Computed values

| Crystal | Space group | Functional | Highest polar LO phonon frequency [cm-1] |
|---|---|---|---|
| Ba2FeScO5 | P2_1/m | r²SCAN+U and HSE06 | 737 |
| Hf2(CN2)N2 | P-3m1 | r²SCAN | 2237 |
| Li2HfF6 | P-31m | r²SCAN | 607 |
| ordered Cs0.5Li0.5NH2SO3 | P-1 | r²SCAN | 3483 |
| YCuOTe | P4/nmm | r²SCAN | 547 |
| smirnite (Bi2O2(TeO3)) | - | r²SCAN and r²SCAN+rVV10 | 767 |
| Ba5Sc6O14 | Cmc2_1 | r²SCAN | 745 |
| Mg2SiSe4 | Pnma | r²SCAN | 471 |
| La2SnO5 | Pbam | r²SCAN | 606 |
| Cs3Na2SnP3 | Cmce | r²SCAN and r²SCAN+rVV10 | 313 |
| Sr3Ta2O8 | C2/c | r²SCAN | 777 |
| VSbO4 | I4_1md | r²SCAN+U and HSE06 | 789 |
| NiSnF6 | R-3 | PBEsol+U | 623 |
| Ba3Y(BO3)3 | R-3 | r²SCAN | 1315 |
| Zr2Pt2GaSb | I-42d | r²SCAN | 239 |
| KAgCO3 | Pcca | r²SCAN | 1559 |